tetragonal In5MgSe8 (No. 119), neutral indium vacancy defect (6-fold site), 28-atom cell, chemical potentials of the pure elements
functional: PET-OMAD-S (machine-learned potential)
formation energy: 2.06 eV